Simulation summary

r²SCAN+rVV10 gives the reaction HfCl4 → HfCl3* + Cl* (opening one of the surface's Si-Si bonds) on Si₀.₅Ge₀.₅(100) with OH on the Si end and H on the Ge end of each dimer, placed on alternate sides of the row (cell footprint 1.22 nm²) (remark: this method missed its lab check on barriers; a lower path may exist; one random arrangement of the alloy) an activation energy from the adsorbed state of 2.80 eV and a transition-state energy relative to the separated reactants of 1.58 eV.

r²SCAN+rVV10 predicts that the reaction Si-H* + MoCl5 → Si-Cl* + MoHCl4 on Si(110):H with one Si–H bond per top-layer atom (cell footprint 1.25 nm²) (remark: this method missed its lab check on barriers) has an activation energy from the adsorbed state of 0.94 eV and a transition-state energy relative to the separated reactants of 0.45 eV.

optB88-vdW//r²SCAN+rVV10 predicts that the reaction Ru(EtCp)* + H2 → RuH* + EtCpH on β-Si3N4(0001) with 6.0 OH and 6.0 NH per nm², carrying the product of O-H* + Ru(EtCp)(dmpd) → O-Ru(EtCp)* + Hdmpd (cell footprint 1.50 nm²) (remark: not checked against measurements; a lower path may exist; includes a rearrangement of the surface; the reference surface relaxed to a lower form; the slab has a lower form) has an activation energy from the adsorbed state of 1.44 eV.

optB88-vdW//r²SCAN+rVV10 gives the reaction HfCp(NMe2)3 → C11H22HfN3* + H* (by C-H scission; HfCp(NMe2)3 = (cyclopentadienyl)tris(dimethylamido)hafnium) on clean (100)-oriented TiC surface (cell footprint 1.21 nm²) (remark: r2SCAN+rVV10 missed its lab check on barriers) an activation energy from the adsorbed state of 1.15 eV and a transition-state energy relative to the separated reactants of -0.45 eV.

HSE06-D3(BJ)//r²SCAN+rVV10 gives the reaction WCl4* + H2 → WHCl3* + HCl on amorphous SiO₂ with 4.1 OH per nm², carrying the product of O-H* + WCl₅ → O-WCl₄* + HCl (cell footprint 1.45 nm²) (remark: not checked against measurements; one patch of a glass that a learned potential made; the precursor's own reaction is doubtful; the saddle may be that of another motion; the slab has a lower form) an activation energy from the adsorbed state of 0.99 eV and a transition-state energy relative to the separated reactants of 0.90 eV.

optB88-vdW//r²SCAN+rVV10 predicts that the reaction [C7H5O2]* + MoCl5 → Cl* + [C7H5O2]MoCl4* at a full inhibitor layer of benzoic acid (bound by PhCOOH → C7H5O2* + ½ H2; 5.6 per nm²) on clean (100)-oriented TiN surface (cell footprint 1.78 nm²) (remark: not checked against measurements; from a constrained structure, not a true saddle; its electronic state is in doubt; the adsorbed precursor is ionized, so this holds only at about one per cell) has an activation energy from the adsorbed state of 9.83 eV.

HSE06-D3(BJ)//r²SCAN+rVV10 gives the reaction MoO2Cl2 → MoO2Cl(H)* + Cl* (addition of the surface's O-H to its oxo ligand, with what it took from the surface in brackets, in which further bonds part too) on aminated monoclinic HfO2(001), with 3.8 bridging NH2 and 3.8 bridging OH per nm² (1.06 nm² cell) (remark: r2SCAN+rVV10 missed its lab check on barriers; a lower path may exist; the saddle may be that of another motion; the slab has a lower form) an activation energy from the adsorbed state of 1.46 eV and a transition-state energy relative to the separated reactants of -0.68 eV.

optB88-vdW//r²SCAN+rVV10 predicts that the reaction C2F3O2* + H2 → CF3COOH + H* at a full inhibitor layer of CF3COOH (bound by CF3COOH → C2O2F3* + ½ H2; 6.3 per nm²) on bare Ru(0001) slab (cell footprint 1.57 nm²) (remark: r2SCAN+rVV10 missed its lab check on layers' densities and losses) has an activation energy from the adsorbed state of 0.91 eV, a transition-state energy relative to the separated reactants of 0.50 eV, a final-state energy with products adsorbed, relative to reactants at infinite separation of -0.08 eV, an overall reaction energy, separated reactants to separated products of 0.22 eV and a reaction energy for desorption of the gaseous product of 0.30 eV.

RPBE//r²SCAN+rVV10 predicts that the reaction C5H7N2* + H2 → IMe + H* at a full inhibitor layer of 1,3-dimethylimidazol-2-ylidene (bound by IMe → C5H7N2* + ½ H2; 3.4 per nm²) on bare Cu(111) slab (cell footprint 1.48 nm²) (remark: r2SCAN+rVV10 missed its lab check on layers' densities and losses; a higher saddle may lie on the way) has an activation energy from the adsorbed state of 1.21 eV, a transition-state energy relative to the separated reactants of 1.23 eV and a largest step barrier relative to a minimum on the path of 0.83 eV.

optB88-vdW//r²SCAN+rVV10 predicts that the reaction Ru(cymene)(chd·H)* + H2 → RuH(cymene)* + chd·H2 on amorphous TiO2 with 4.1 OH per nm², carrying the product of O-H* + Ru(cymene)(chd) → O-Ru(cymene)(chd·H)* (1.46 nm² cell) (remark: not checked against measurements; a lower path may exist; an approximate top, which may be no true saddle; one patch of a glass that a learned potential made) has an activation energy from the adsorbed state of 1.14 eV and a transition-state energy relative to the separated reactants of 1.03 eV.

rev-vdW-DF2//r²SCAN+rVV10 predicts that the reaction HfCp2Cl2 → Hf(C5H5)Cl2* + C5H5* (HfCp2Cl2 = dichlorobis(cyclopentadienyl)hafnium) on distorted cubic TaN(100), bare (cell footprint 1.54 nm²) (remark: r2SCAN+rVV10 missed its lab check on barriers; a higher saddle may lie on the way; a structure isn't fully relaxed; its electronic state is in doubt; the ideal slab's distortion is peculiar to this cell; the saddle covers only part of the step) has an activation energy from the adsorbed state of 0.50 eV and a transition-state energy relative to the separated reactants of -1.71 eV.

HSE06-D3(BJ)//r²SCAN+rVV10 predicts that the reaction Co(C5H5)* + H2 → CoH(C5H5)* + H* (with that H on an atom that held the fragment) on amorphous Al2O3 with 7.2 OH per nm², carrying the product of O-H* + CoCp2 → O-Co(C5H5)* + CpH (1.11 nm² cell) (remark: not checked against measurements; includes a rearrangement of the surface; one patch of a glass that a learned potential made; the precursor's own reaction is doubtful; the reference surface isn't in its lowest form; the slab has a lower form) has an activation energy from the adsorbed state of 0.31 eV.

HSE06-D3(BJ)//r²SCAN+rVV10 predicts that the reaction C4H12NSi* + H2 → C4H13NSi + H* at a full inhibitor layer of bis(dimethylamino)dimethylsilane (bound by SiMe2(NMe2)2 + H* → SiC4H12N* + C2H7N; 2.0 per nm²) on amorphous MoO₃, OH coverage 4.1 nm⁻² (native MoOx model) (cell footprint 1.46 nm²) (remark: r2SCAN+rVV10 missed its lab check on layers' densities and losses; from a constrained structure, not a true saddle; one patch of a glass that a learned potential made) has an activation energy from the adsorbed state of 1.82 eV and a transition-state energy relative to the separated reactants of 1.67 eV.

r²SCAN+rVV10 predicts that the reaction C4H7O* → C3H7* + CO* at a full inhibitor layer of butanal (bound by butanal → C4H7O* + ½ H2; 6.1 per nm²) on bare Co(0001) (1.47 nm² cell) (remark: this method missed its lab check on layers' densities and losses) has an activation barrier of 1.20 eV.

r²SCAN+rVV10 gives the reaction HfCp2Me2 → C12H15Hf* + H* (by C-H scission; HfCp2Me2 = bis(cyclopentadienyl)dimethylhafnium) on bare Mo(110) slab (cell footprint 1.12 nm²) (remark: this method missed its lab check on barriers; a lower path may exist; other bonds change too; the adsorbed molecule has a nearly broken bond; the saddle may be that of another motion) an activation energy from the adsorbed state of 1.10 eV.

r²SCAN+rVV10 gives the reaction O-H* + Ru(chd)(CO)3 → O-Ru(CO)3(chd·H)* (Ru(chd)(CO)3 = tricarbonyl(1,3-cyclohexadiene)ruthenium) on disordered RuO₂ layer on Ru(0001), with 3.8 OH per nm² (a model of ruthenium's native oxide) (cell footprint 1.57 nm²) (remark: this method missed its lab check on barriers; a lower, reacted state exists; one patch of a glass that a learned potential made; other bonds change too) an activation energy from the adsorbed state of 1.19 eV.